| Compound | Symmetry | System | Method | Remark | Vertical emission energy if radiative (electron capture at charge -1) [eV] | Vertical photoionization energy (electron release from charge -2) [eV] |
|---|---|---|---|---|---|---|
| monoclinic HfO2 | P21/c | Ba on Hf's site, net spin 1 μB at charge -1 and 0 μB at charge -2 | HISS | one charge is never the lowest (negative U); such values missed their lab check | 2.80 | 5.97 |